scheelite-type BaWO4 (space group I41/a) | PBE0 (remark: the highest polar mode's) | Γ-point TO mode frequency 821 1/cm
pyrophanite (manganese metatitanate) (space group R-3) | hybrid DFT (HSE06) (remark: the highest polar mode's) | Γ-point TO mode frequency 699 1/cm
LiF (lithium fluoride) | HSEsol | Γ-point TO mode frequency 315 1/cm [measured: zone-centre TO phonon = 307 cm⁻¹ (cubic)]
α-MoO3 (space group Pnma) | r2SCAN+D3 (remark: D3 may have made this false; the highest polar mode's) | Γ-point TO mode frequency 1054 1/cm
scheelite-type strontium tungsten oxide | r2SCAN+rVV10 (remark: the highest polar mode's) | Γ-point TO mode frequency 810 1/cm
TiN (titanium(III) nitride) | DFT-PBE | Γ-point TO mode frequency 506 1/cm
pyrochlore yttrium dititanate | RPBE (remark: the highest polar mode's) | Γ-point TO mode frequency 506 1/cm
fluorite calcium difluoride | revTPSS | Γ-point TO mode frequency 246 1/cm [measured: zone-centre TO phonon = 257 cm⁻¹ (fluorite)]
tetragonal BiOI (space group P4/nmm) | hybrid DFT (HSE06) (remark: the highest polar mode's) | Γ-point TO mode frequency 471 1/cm
layered LiCoO2 (space group R-3m) | DFT (r2SCAN) (remark: the highest polar mode's) | Γ-point TO mode frequency 588 1/cm
cubic silver orthomolybdate | PBE0 (remark: the highest polar mode's) | Γ-point TO mode frequency 802 1/cm
zinc-blende ZnS (space group F-43m) | r2SCANh | Γ-point TO mode frequency 275 1/cm [measured: zone-centre TO phonon = 282 cm⁻¹ (zincblende)]
rock salt rubidium iodide (space group Fm-3m) | revPBE+D3 | Γ-point TO mode frequency 74.1 1/cm [measured: zone-centre TO phonon = 74.3 cm⁻¹ (rock-salt)]
inverse spinel magnesium ferrite (space group Imma) | hybrid DFT (HSE06) (remark: the highest polar mode's) | Γ-point TO mode frequency 691 1/cm
zinc blende mercury(II) selenide (space group F-43m) | vdW-DF2 | Γ-point TO mode frequency 96.3 1/cm [measured: zone-centre TO phonon = 130 cm⁻¹]
tetragonal yttrium(III) phosphate | PBE0 (remark: the highest polar mode's) | Γ-point TO mode frequency 1074 1/cm
C (space group Fd-3m) | AM05 | Γ-point TO mode frequency 1313 1/cm | longitudinal-optical (LO) phonon frequency at the Brillouin zone center 1313 1/cm [measured: zone-centre TO phonon = 1332.3 cm⁻¹ (diamond, unstressed, approximate value, Raman), zone-centre LO phonon = 39.9 THz (diamond, 300 K, TO and LO degenerate at zone centre, Raman spectroscopy)]
wurtzite cadmium(II) selenide | r2SCAN+D3 (remark: the highest polar mode's) | Γ-point TO mode frequency 170 1/cm [measured: zone-centre TO phonon = 5.13 THz]
pyrope garnet Mg3Al2Si3O12 | revPBE (remark: the highest polar mode's) | Γ-point TO mode frequency 915 1/cm
LiI (space group Fm-3m) | PET-OMAD, harmonic, on a structure that the potential relaxed and DFT didn't | Γ-point TO mode frequency 156 1/cm [measured: zone-centre TO phonon = 144 cm⁻¹ (NaCl structure)]
xenotime holmium(III) phosphate | revPBE+D3 (remark: the highest polar mode's) | Γ-point TO mode frequency 1030 1/cm
Ag2WO4 (disilver tungstate) (space group Pnn2) | PBE+U (remark: the highest polar mode's) | Γ-point TO mode frequency 854 1/cm
rock-salt SrSe (space group Fm-3m) | OFR2 | Γ-point TO mode frequency 139 1/cm [measured: zone-centre TO phonon = 141 cm⁻¹]
cubic europous fluoride | r2SCAN0 | Γ-point TO mode frequency 197 1/cm [measured: zone-centre TO phonon = 194 cm⁻¹ (fluorite, 298 K)]